Within DFT-PBEsol, Sc3In2N5 (R-3m) (at 2 GPa) is found to have a change in cell volume of -0.976 %. Within DFT-PBE, BaLa3Sb3S (P-6m2) (external pressure of 3 GPa) is found to have a change in cell volume of -6.501 %. PtNi3Ge4 (P4/mmm) (at 10 GPa) was studied in DFT-PBEsol, where its change in cell volume equals -5.466 %. GeWO5 (I4mm) (external pressure of 3 GPa) was studied in DFT-PBEsol, where its change in cell volume equals -2.121 %. Within DFT-PBEsol, Bi2RuVO6 (P4/mmm) (at 8 GPa) is found to have a change in cell volume of -3.525 %. Within DFT-PBE, Pb2BiTaO6 (P4/mmm) (at 6 GPa) is found to have a change in cell volume of -4.907 %. LiHTa2O6 (R3) (external pressure of 5 GPa) was studied in DFT-PBE, where its change in cell volume equals -2.846 %. Within PBE+D3(BJ), AlB2As3 (P-6m2) (at 4 GPa) is found to have a change in cell volume of -6.984 %. alpha-Ga2O3 (R-3c) (at 6 GPa) was studied in DFT-PBE, where its change in cell volume equals -2.793 %. Within DFT (r2SCAN), ordered Sn0.3125Ge0.6875 (P3m1) (external pressure of 3 GPa) is found to have a change in cell volume of -4.505 %. Within DFT-PBE, Ti2Ir3Pt3B2 (P4mm) (external pressure of 12 GPa) is found to have a change in cell volume of -5.669 %. Within DFT-PBEsol, ordered Rb0.5Li0.5Au (P4/mmm) (external pressure of 4 GPa) is found to have a change in cell volume of -9.992 %. Within DFT (r2SCAN), Hf2Nb3N5 (R-3m) (external pressure of 5 GPa) is found to have a change in cell volume of -1.602 %. BaPbZr2O6 (P4/mmm) (external pressure of 3 GPa) was studied in DFT-PBEsol, where its change in cell volume equals -1.719 %. bulk Janus 3R-MoSSe (external pressure of 4 GPa) was studied in PBE+D3(BJ), where its change in cell volume equals -5.864 %. Within DFT-PBE, CuO (P42/mmc) (external pressure of 2 GPa) is found to have a change in cell volume of -1.406 %. Within DFT-PBEsol, Cs2NaInI6 (P4/mmm) (external pressure of 0.5 GPa) is found to have a change in cell volume of -3.315 %. Within DFT-PBEsol, La2S2Te (I4/mmm) (external pressure of 6 GPa) is found to have a change in cell volume of -11.05 %. CsPbClBr2 (P4/mmm) (external pressure of 1 GPa) was studied in DFT-PBE, where its change in cell volume equals -4.448 %. Within DFT-PBEsol, Zr2Ni (I4/mcm) (external pressure of 3 GPa) is found to have a change in cell volume of -2.206 %. CsLiZnF4 (P4/mmm) (external pressure of 6 GPa) was studied in DFT (r2SCAN), where its change in cell volume equals -11.15 %. Y2Al5BN8 (P3m1) (external pressure of 9 GPa) was studied in DFT-PBE, where its change in cell volume equals -5.025 %. La2NiZnS6 (R-3) (external pressure of 2 GPa) was studied in DFT-PBE, where its change in cell volume equals -2.437 %. HfNb4C2N3 (R3m) (at 4 GPa) was studied in DFT-PBEsol, where its change in cell volume equals -1.261 %. Within DFT-PBEsol, ordered Zr0.5Ti0.5O2 (R-3m) (external pressure of 6 GPa) is found to have a change in cell volume of -2.182 %. Within DFT (r2SCAN), KInHf2O6 (P4/mmm) (at 2.5 GPa) is found to have a change in cell volume of -1.414 %. Within DFT-PBE, CuZnSn2O6 (R3) (external pressure of 16 GPa) is found to have a change in cell volume of -8.731 %. Within DFT-PBE, ordered W0.5Mo0.5O3 (P21/m) (external pressure of 4 GPa) is found to have a change in cell volume of -3.652 %. rutile PdO2 (external pressure of 4 GPa) was studied in DFT-PBE, where its change in cell volume equals -2.075 %. Within DFT-PBEsol, ReIrCu2N6 (R-3) (external pressure of 4 GPa) is found to have a change in cell volume of -1.525 %. Hf5SiN8 (I-4) (external pressure of 2 GPa) was studied in DFT-PBE, where its change in cell volume equals -1.625 %. Within DFT-PBE, Ge2ZrTiO6 (P4/mmm) (external pressure of 4 GPa) is found to have a change in cell volume of -2.301 %.